Computed values

At the r2SCAN + SOC level, electrons in BaSrZrSnO6 in F-43m shows a Seebeck coefficient at 300 K (doping 1e+18 per cm³) of -504 μV/K, a Seebeck coefficient at 300 K (doping 1e+19 per cm³) of -309 μV/K, a Seebeck coefficient at 300 K (doping 1e+20 per cm³) of -147 μV/K and a Seebeck coefficient at 300 K (doping 1e+21 per cm³) of -74 μV/K.

According to r2SCAN + SOC, p-type transport in matlockite-type CaHCl (remark: The holes are so heavy that they may hop rather than move in bands, which the calculation assumes) has a Seebeck coefficient at 300 K (doping 1e+18 per cm³) of 743 μV/K, a Seebeck coefficient at 300 K (doping 1e+19 per cm³) of 545 μV/K, a Seebeck coefficient at 300 K (doping 1e+20 per cm³) of 346 μV/K and a Seebeck coefficient at 300 K (doping 1e+21 per cm³) of 142 μV/K.

At the r2SCAN + SOC level, p-type transport in orthorhombic BaAg2SnSe4 in I222, no. 23 (remark: The undoped crystal's own electrons and holes change the coefficient by 10 μV/K or more up to 10¹⁸ per cm³ at 600 K and up to 10¹⁹ at 900 K, and the second set's often at heavier doping and lower temperature too. Those values hang on the gap, and on giving electrons and holes the same relaxation time. r2SCAN usually makes a gap too narrow. HSE06 gives these bands a gap of 0.88 eV) shows a Seebeck coefficient at 300 K (doping 1e+18 per cm³) of 374 μV/K, a Seebeck coefficient at 300 K (doping 1e+19 per cm³) of 186 μV/K and a Seebeck coefficient at 300 K (doping 1e+20 per cm³) of 57 μV/K.

According to r2SCAN + SOC, p-type transport in orthorhombic KAsO2 in Pbcm, no. 57 (remark: The holes are so heavy that they may hop rather than move in bands, which the calculation assumes) has a Seebeck coefficient at 300 K (doping 1e+18 per cm³) of 790 μV/K, a Seebeck coefficient at 300 K (doping 1e+19 per cm³) of 592 μV/K, a Seebeck coefficient at 300 K (doping 1e+20 per cm³) of 395 μV/K and a Seebeck coefficient at 300 K (doping 1e+21 per cm³) of 203 μV/K.

At the r2SCAN + SOC level, holes in BaCrO4 in Pnma (remark: The holes are so heavy that they may hop rather than move in bands, which the calculation assumes) shows a Seebeck coefficient at 300 K (doping 1e+18 per cm³) of 734 μV/K, a Seebeck coefficient at 300 K (doping 1e+19 per cm³) of 536 μV/K, a Seebeck coefficient at 300 K (doping 1e+20 per cm³) of 338 μV/K and a Seebeck coefficient at 300 K (doping 1e+21 per cm³) of 149 μV/K.

At the HSE06 + SOC level, holes in Sb3AsTe6 in P21/m shows a Seebeck coefficient at 300 K (doping 1e+18 per cm³) of 512 μV/K, a Seebeck coefficient at 300 K (doping 1e+19 per cm³) of 362 μV/K, a Seebeck coefficient at 300 K (doping 1e+20 per cm³) of 170 μV/K and a Seebeck coefficient at 300 K (doping 1e+21 per cm³) of 36 μV/K.

At the r2SCAN + SOC level, n-type carriers in rhombohedral Li7TaO6 in R3, no. 146 (remark: The electrons are so heavy that they may hop rather than move in bands, which the calculation assumes) shows a Seebeck coefficient at 300 K (doping 1e+18 per cm³) of -807 μV/K, a Seebeck coefficient at 300 K (doping 1e+19 per cm³) of -608 μV/K, a Seebeck coefficient at 300 K (doping 1e+20 per cm³) of -410 μV/K and a Seebeck coefficient at 300 K (doping 1e+21 per cm³) of -210 μV/K.

At the r2SCAN + SOC level, p-type transport in triclinic MgAl2Si6O16 in P1, no. 1 (remark: The holes are so heavy that they may hop rather than move in bands, which the calculation assumes) shows a Seebeck coefficient at 300 K (doping 1e+18 per cm³) of 709 μV/K, a Seebeck coefficient at 300 K (doping 1e+19 per cm³) of 511 μV/K, a Seebeck coefficient at 300 K (doping 1e+20 per cm³) of 313 μV/K and a Seebeck coefficient at 300 K (doping 1e+21 per cm³) of 119 μV/K.

At the r2SCAN + SOC level, n-type carriers in orthorhombic Bi2GeO5 in Cmc21, no. 36 shows a Seebeck coefficient at 300 K (doping 1e+18 per cm³) of -443 μV/K, a Seebeck coefficient at 300 K (doping 1e+19 per cm³) of -250 μV/K, a Seebeck coefficient at 300 K (doping 1e+20 per cm³) of -95 μV/K and a Seebeck coefficient at 300 K (doping 1e+21 per cm³) of -15 μV/K.

At the HSE06 + SOC level, p-type transport in orthorhombic SrAl2S4 in Fddd, no. 70 shows a Seebeck coefficient at 300 K (doping 1e+18 per cm³) of 609 μV/K, a Seebeck coefficient at 300 K (doping 1e+19 per cm³) of 411 μV/K, a Seebeck coefficient at 300 K (doping 1e+20 per cm³) of 223 μV/K and a Seebeck coefficient at 300 K (doping 1e+21 per cm³) of 63 μV/K.

According to r2SCAN + SOC, p-type transport in monoclinic Sr6Se5S in C2/m, no. 12 has a Seebeck coefficient at 300 K (doping 1e+18 per cm³) of 511 μV/K, a Seebeck coefficient at 300 K (doping 1e+19 per cm³) of 315 μV/K, a Seebeck coefficient at 300 K (doping 1e+20 per cm³) of 138 μV/K and a Seebeck coefficient at 300 K (doping 1e+21 per cm³) of 42 μV/K.

At the r2SCAN + SOC level, p-type transport in orthorhombic PdGeS in Pca21, no. 29 (remark: The undoped crystal's own electrons and holes change the coefficient by 10 μV/K or more up to 10¹⁸ per cm³ at 300 K, up to 10¹⁹ at 600 K and up to 10²⁰ at 900 K, and the second set's often at heavier doping and lower temperature too. Those values, of which some even have their sign reversed, hang on the gap, and on giving electrons and holes the same relaxation time. r2SCAN usually makes a gap too narrow. HSE06 gives these bands a gap of 0.46 eV) shows a Seebeck coefficient at 300 K (doping 1e+18 per cm³) of 490 μV/K, a Seebeck coefficient at 300 K (doping 1e+19 per cm³) of 318 μV/K, a Seebeck coefficient at 300 K (doping 1e+20 per cm³) of 140 μV/K and a Seebeck coefficient at 300 K (doping 1e+21 per cm³) of 66 μV/K.

At the r2SCAN + SOC level, p-type transport in hexagonal SrNb4O11 in P6322, no. 182 shows a Seebeck coefficient at 300 K (doping 1e+18 per cm³) of 643 μV/K, a Seebeck coefficient at 300 K (doping 1e+19 per cm³) of 447 μV/K, a Seebeck coefficient at 300 K (doping 1e+20 per cm³) of 270 μV/K and a Seebeck coefficient at 300 K (doping 1e+21 per cm³) of 146 μV/K.

At the r2SCAN + SOC level, p-type transport in monoclinic Ba2SrB2S6 in C2/m, no. 12 shows a Seebeck coefficient at 300 K (doping 1e+18 per cm³) of 571 μV/K, a Seebeck coefficient at 300 K (doping 1e+19 per cm³) of 374 μV/K, a Seebeck coefficient at 300 K (doping 1e+20 per cm³) of 184 μV/K and a Seebeck coefficient at 300 K (doping 1e+21 per cm³) of 56 μV/K.

According to HSE06 + SOC, holes in TlPt2Se3 in P-3m1 has a Seebeck coefficient at 300 K (doping 1e+18 per cm³) of 431 μV/K, a Seebeck coefficient at 300 K (doping 1e+19 per cm³) of 243 μV/K, a Seebeck coefficient at 300 K (doping 1e+20 per cm³) of 123 μV/K and a Seebeck coefficient at 300 K (doping 1e+21 per cm³) of 39 μV/K.

According to r2SCAN + SOC, electrons in LaMoN3 in R3c (remark: The undoped crystal's own electrons and holes change the coefficient by 10 μV/K or more up to 10¹⁸ per cm³ at 900 K, and the second set's often at heavier doping and lower temperature too. Those values hang on the gap, and on giving electrons and holes the same relaxation time. r2SCAN usually makes a gap too narrow. HSE06 gives these bands a gap of 1.91 eV) has a Seebeck coefficient at 300 K (doping 1e+18 per cm³) of -635 μV/K, a Seebeck coefficient at 300 K (doping 1e+19 per cm³) of -437 μV/K, a Seebeck coefficient at 300 K (doping 1e+20 per cm³) of -245 μV/K and a Seebeck coefficient at 300 K (doping 1e+21 per cm³) of -91 μV/K.

According to r2SCAN + SOC, p-type transport in tetragonal Pt5AlP in P4/mmm, no. 123 (remark: The undoped crystal's own electrons and holes change the coefficient by 10 μV/K or more up to 10²⁰ per cm³ at 300 K, up to 10²¹ at 600 K and up to 10²¹ at 900 K, and the second set's often at heavier doping and lower temperature too. Those values, of which some even have their sign reversed, hang on the overlap, and on giving electrons and holes the same relaxation time. r2SCAN can close a real gap. HSE06 gives these bands no gap) has a Seebeck coefficient at 300 K (doping 1e+18 per cm³) of -2 μV/K, a Seebeck coefficient at 300 K (doping 1e+19 per cm³) of -2 μV/K, a Seebeck coefficient at 300 K (doping 1e+20 per cm³) of -1 μV/K and a Seebeck coefficient at 300 K (doping 1e+21 per cm³) of 6 μV/K.

According to r2SCAN + SOC, n-type carriers in triclinic ZnAl2B28 in P1, no. 1 (remark: The undoped crystal's own electrons and holes change the coefficient by 10 μV/K or more up to 10¹⁹ per cm³ at 900 K, and the second set's often at heavier doping and lower temperature too. Those values hang on the gap, and on giving electrons and holes the same relaxation time. r2SCAN usually makes a gap too narrow. HSE06 gives these bands a gap of 1.27 eV) has a Seebeck coefficient at 300 K (doping 1e+18 per cm³) of -560 μV/K, a Seebeck coefficient at 300 K (doping 1e+19 per cm³) of -364 μV/K, a Seebeck coefficient at 300 K (doping 1e+20 per cm³) of -182 μV/K and a Seebeck coefficient at 300 K (doping 1e+21 per cm³) of -43 μV/K.

According to HSE06 + SOC, n-type carriers in trigonal Ba3Ga2Ge4O14 in P321, no. 150 has a Seebeck coefficient at 300 K (doping 1e+18 per cm³) of -366 μV/K, a Seebeck coefficient at 300 K (doping 1e+19 per cm³) of -179 μV/K and a Seebeck coefficient at 300 K (doping 1e+20 per cm³) of -52 μV/K.

At the HSE06 + SOC level, n-type carriers in trigonal Bi2Ge2S5 in P-3m1, no. 164 shows a Seebeck coefficient at 300 K (doping 1e+18 per cm³) of -373 μV/K, a Seebeck coefficient at 300 K (doping 1e+19 per cm³) of -191 μV/K and a Seebeck coefficient at 300 K (doping 1e+20 per cm³) of -79 μV/K.

According to HSE06 + SOC, p-type transport in rhombohedral ScIrF6 in R-3, no. 148 (remark: The holes are so heavy that they may hop rather than move in bands, which the calculation assumes) has a Seebeck coefficient at 300 K (doping 1e+18 per cm³) of 750 μV/K, a Seebeck coefficient at 300 K (doping 1e+19 per cm³) of 552 μV/K, a Seebeck coefficient at 300 K (doping 1e+20 per cm³) of 356 μV/K and a Seebeck coefficient at 300 K (doping 1e+21 per cm³) of 176 μV/K.

According to HSE06 + SOC, n-type carriers in hexagonal CaGe2 in P63mc, no. 186 has a Seebeck coefficient at 300 K (doping 1e+18 per cm³) of -33 μV/K, a Seebeck coefficient at 300 K (doping 1e+19 per cm³) of -34 μV/K, a Seebeck coefficient at 300 K (doping 1e+20 per cm³) of -36 μV/K and a Seebeck coefficient at 300 K (doping 1e+21 per cm³) of -31 μV/K.

At the r2SCAN + SOC level, electrons in K3NaP2O6F2 in P-3m1 shows a Seebeck coefficient at 300 K (doping 1e+18 per cm³) of -412 μV/K, a Seebeck coefficient at 300 K (doping 1e+19 per cm³) of -220 μV/K and a Seebeck coefficient at 300 K (doping 1e+20 per cm³) of -72 μV/K.

According to r2SCAN + SOC, p-type transport in tetragonal Ba2SrMoO6 in I4/m, no. 87 (remark: The holes are so heavy that they may hop rather than move in bands, which the calculation assumes) has a Seebeck coefficient at 300 K (doping 1e+18 per cm³) of 795 μV/K, a Seebeck coefficient at 300 K (doping 1e+19 per cm³) of 597 μV/K, a Seebeck coefficient at 300 K (doping 1e+20 per cm³) of 399 μV/K and a Seebeck coefficient at 300 K (doping 1e+21 per cm³) of 200 μV/K.

At the HSE06 + SOC level, p-type transport in orthorhombic RhAsS in Pca21, no. 29 shows a Seebeck coefficient at 300 K (doping 1e+18 per cm³) of 584 μV/K, a Seebeck coefficient at 300 K (doping 1e+19 per cm³) of 387 μV/K, a Seebeck coefficient at 300 K (doping 1e+20 per cm³) of 203 μV/K and a Seebeck coefficient at 300 K (doping 1e+21 per cm³) of 62 μV/K.

At the HSE06 + SOC level, p-type transport in orthorhombic CaMgSi in Pnma, no. 62 shows a Seebeck coefficient at 300 K (doping 1e+18 per cm³) of 366 μV/K, a Seebeck coefficient at 300 K (doping 1e+19 per cm³) of 182 μV/K, a Seebeck coefficient at 300 K (doping 1e+20 per cm³) of 78 μV/K and a Seebeck coefficient at 300 K (doping 1e+21 per cm³) of 37 μV/K.

According to HSE06 + SOC, p-type transport in triclinic BiInTa2O8 in P-1, no. 2 (remark: The holes are so heavy that they may hop rather than move in bands, which the calculation assumes) has a Seebeck coefficient at 300 K (doping 1e+18 per cm³) of 742 μV/K, a Seebeck coefficient at 300 K (doping 1e+19 per cm³) of 544 μV/K, a Seebeck coefficient at 300 K (doping 1e+20 per cm³) of 346 μV/K and a Seebeck coefficient at 300 K (doping 1e+21 per cm³) of 146 μV/K.

According to r2SCAN + SOC, electrons in NdPt3B in P4mm (remark: The undoped crystal's own electrons and holes change the coefficient by 10 μV/K or more up to 10²⁰ per cm³ at 300 K, up to 10²¹ at 600 K and up to 10²¹ at 900 K, and the second set's often at heavier doping and lower temperature too. Those values hang on the overlap, and on giving electrons and holes the same relaxation time. r2SCAN can close a real gap. In the DFT code and without spin-orbit coupling, HSE06 gives these bands no gap) has a Seebeck coefficient at 300 K (doping 1e+18 per cm³) of -2 μV/K, a Seebeck coefficient at 300 K (doping 1e+19 per cm³) of -2 μV/K, a Seebeck coefficient at 300 K (doping 1e+20 per cm³) of -2 μV/K and a Seebeck coefficient at 300 K (doping 1e+21 per cm³) of -3 μV/K.

At the HSE06 + SOC level, p-type transport in monoclinic SrGa2As2 in P2/m, no. 10 shows a Seebeck coefficient at 300 K (doping 1e+18 per cm³) of 406 μV/K, a Seebeck coefficient at 300 K (doping 1e+19 per cm³) of 218 μV/K and a Seebeck coefficient at 300 K (doping 1e+20 per cm³) of 73 μV/K.

At the r2SCAN + SOC level, holes in Ca3Al2N4 in C2/c shows a Seebeck coefficient at 300 K (doping 1e+18 per cm³) of 569 μV/K, a Seebeck coefficient at 300 K (doping 1e+19 per cm³) of 372 μV/K, a Seebeck coefficient at 300 K (doping 1e+20 per cm³) of 188 μV/K and a Seebeck coefficient at 300 K (doping 1e+21 per cm³) of 59 μV/K.

According to HSE06 + SOC, holes in Sn5O6 in P21/c has a Seebeck coefficient at 300 K (doping 1e+18 per cm³) of 558 μV/K, a Seebeck coefficient at 300 K (doping 1e+19 per cm³) of 362 μV/K, a Seebeck coefficient at 300 K (doping 1e+20 per cm³) of 184 μV/K and a Seebeck coefficient at 300 K (doping 1e+21 per cm³) of 56 μV/K.

At the r2SCAN + SOC level, p-type transport in orthorhombic BaSbO2Cl in Cmcm, no. 63 shows a Seebeck coefficient at 300 K (doping 1e+18 per cm³) of 682 μV/K, a Seebeck coefficient at 300 K (doping 1e+19 per cm³) of 483 μV/K, a Seebeck coefficient at 300 K (doping 1e+20 per cm³) of 285 μV/K and a Seebeck coefficient at 300 K (doping 1e+21 per cm³) of 93 μV/K.